Calculated properties

With r²SCAN+rVV10 shifted to the HSE06 gap, we obtain for CsYGeSe3 [P21/m] a long-wavelength index of refraction of 2.56, a high-frequency relative permittivity of 6.55, a real part of the complex refractive index at 589 nm of 3.01, a long-wavelength birefringence of 0.441, a Δn(589 nm) of 1.217 and a photon energy hν at the 1 per micron onset of direct absorption of 1.68 eV.

With r²SCAN shifted to the HSE06 gap, we obtain for h-WO$_{3}$ [P6/mmm] a long-wavelength index of refraction of 2.44, a high-frequency relative permittivity of 5.94, a real part of the complex refractive index at 589 nm of 2.68, a long-wavelength birefringence of 0.075, a Δn(589 nm) of 0.160 and a photon energy hν at the 1 per micron onset of direct absorption of 2.85 eV. In the lab, WO3 (P21/c) shows a refractive index of 2.5 (single crystal, 298 K, mean of principal indices, modified Chaulnes method), an electronic permittivity of 5 (300 K) and a size of the birefringence of 0.42 (single crystal, 298 K, maximum birefringence, modified Chaulnes method).

Calculations on VTeI [P2$_{1}$/m] with r²SCAN+rVV10 shifted to the HSE06 gap yield a long-wavelength index of refraction of 3.18, a high-frequency relative permittivity of 10.1, a real part of the complex refractive index at 589 nm of 2.83, a long-wavelength birefringence of 0.290, a Δn(589 nm) of 0.394 and a photon energy hν at the 1 per micron onset of direct absorption of 1.08 eV.

With r²SCAN+rVV10 shifted to the HSE06 gap, we obtain for Ba$_{4}$Te$_{3}$Br$_{2}$ [C2/m] a long-wavelength index of refraction of 2.06, a high-frequency relative permittivity of 4.26, a real part of the complex refractive index at 589 nm of 2.19, a long-wavelength birefringence of 0.083, a Δn(589 nm) of 0.116 and an Abbe's number of 10.

Calculations on CrF$_{3}$ [Pnma] with r²SCAN+U shifted to the HSE06 gap yield a long-wavelength index of refraction of 1.58, a high-frequency relative permittivity of 2.50, a real part of the complex refractive index at 589 nm of 1.60, a long-wavelength birefringence of 0.007, a Δn(589 nm) of 0.008 and an Abbe's number of 52. When CrF3 (R-3c) is measured, the refractive index is 1.568 (at 589 nm, middle principal value).

With r²SCAN+rVV10 shifted to the HSE06 gap, we obtain for SbSeI [P2$_{1}$/m] a long-wavelength index of refraction of 3.18, a high-frequency relative permittivity of 10.1, a real part of the complex refractive index at 589 nm of 4.05, a long-wavelength birefringence of 0.438, a Δn(589 nm) of 1.091 and a photon energy hν at the 1 per micron onset of direct absorption of 1.81 eV.

With r²SCAN shifted to the HSE06 gap, we obtain for Pr5C2Cl9 [P-1] a long-wavelength index of refraction of 2.30, a high-frequency relative permittivity of 5.28, a real part of the complex refractive index at 589 nm of 2.66, a long-wavelength birefringence of 0.295, a Δn(589 nm) of 0.685 and a photon energy hν at the 1 per micron onset of direct absorption of 2.29 eV.

With r²SCAN+rVV10 shifted to the HSE06 gap, we obtain for Ba(AsF$_{6}$)$_{2}$ [P1] a long-wavelength index of refraction of 1.44, a high-frequency relative permittivity of 2.08, a real part of the complex refractive index at 589 nm of 1.45, a long-wavelength birefringence of 0.007, a Δn(589 nm) of 0.007 and an Abbe's number of 100.